{"compound": "ordered Sn0.8Ge0.2S0.9Se0.1", "space_group": "P1, no. 1", "system": "neutral Se on the S site (site 2 of 9), vs. pure elements, 40 atoms/cell", "method": "PBEsol", "formation energy [eV]": 0.10}
{"compound": "SrCaPI", "space_group": "R3m, no. 160", "system": "neutral missing P atom, vs. pure elements, 28 atoms/cell", "method": "PBEsol", "formation energy [eV]": 3.64}
{"compound": "Ba3Nb4O12", "space_group": "Im-3m, no. 229", "system": "neutral missing Nb atom, vs. pure elements, 38 atoms/cell", "method": "SevenNet-l3i5 (machine-learned potential)", "formation energy [eV]": 5.98}
{"compound": "InGa6P4As3", "space_group": "Cm", "system": "neutral P vacancy (site 2 of 4), 42-atom cell, from the pure elements", "method": "HSE06", "remark": "doubtful: it includes the strain energy of another functional's geometry", "formation energy [eV]": 3.90}
{"compound": "TaMoCo5Al", "space_group": "Amm2, no. 38", "system": "neutral missing Co atom (site 3 of 3), vs. pure elements, 32 atoms/cell", "method": "r2SCAN+rVV10", "formation energy [eV]": 0.93}
{"compound": "RuRh2NiAl4", "space_group": "P4mm, no. 99", "system": "neutral missing Rh atom (8-fold site), vs. pure elements, 32 atoms/cell", "method": "rev-vdW-DF2", "remark": "doubtful: it includes the strain energy of another functional's geometry", "formation energy [eV]": 2.43}
{"compound": "SrGeSe3", "space_group": "C2/m, no. 12", "system": "neutral Ge on the Sr site, vs. pure elements, 30 atoms/cell", "method": "SevenNet-l3i5 (machine-learned potential)", "formation energy [eV]": 3.92}
{"compound": "TiVSn2S8", "space_group": "C2/m, no. 12", "system": "neutral native vanadium interstitial, vs. pure elements, 24 atoms/cell", "method": "HSE06", "remark": "doubtful: it includes the strain energy of another functional's geometry", "formation energy [eV]": -4.09}
{"compound": "ordered Sn0.5Ge0.5Se0.5Te0.5", "space_group": "Pm, no. 6", "system": "neutral missing Ge atom, vs. pure elements, 32 atoms/cell", "method": "HSE06", "remark": "doubtful: it includes the strain energy of another functional's geometry", "formation energy [eV]": 0.37}
{"compound": "ordered PtS0.8SeTe0.2", "space_group": "P3m1, no. 156", "system": "neutral missing Pt atom (site 2 of 5), vs. pure elements, 45 atoms/cell", "method": "r2SCAN", "remark": "doubtful: it includes the strain energy of another functional's geometry", "formation energy [eV]": 3.61}
{"compound": "Ta2NbWSi8", "space_group": "P2/m, no. 10", "system": "neutral missing Ta atom (site 1 of 2), vs. pure elements, 24 atoms/cell", "method": "rMS-RPBEl", "remark": "doubtful: it includes the strain energy of another functional's geometry", "formation energy [eV]": 4.47}
{"compound": "Ga8P7As", "space_group": "R3", "system": "neutral As-on-Ga antisite (site 3 of 4), 32-atom cell, from the pure elements", "method": "r2SCAN+SOC", "remark": "doubtful: it includes the strain energy of another functional's geometry", "formation energy [eV]": 1.63}